DFT results

crystal  space group  case  theory  remark  q$_{min}$ (lowest stable charge state) [e]
HfO$_{2}$ (hafnium dioxide)  Pca2$_{1}$  N-on-O substitution, substitutional site 4a, first coordination shell 3 × Hf and 1 × O, average site-to-neighbour distance 2.21 Å  r2SCAN with HSE06 band edges  a further charge may be stable; this method missed its lab check  -1
monoclinic gallia  -  Fe interstitial  r2SCAN with HSE06 band edges  a lower state may be missing; a further charge may be stable  0.00
α-germanium(II) telluride  R3m  Cr interstitial  DD-RSH-CAM  a lower state may be missing; a further charge may be stable; this method missed its lab check  0.00
2H-WS2  P63/mmc  P on W's site  DD-RSH-CAM  a charge may not be stable; a further charge may be stable; this method missed its lab check  -1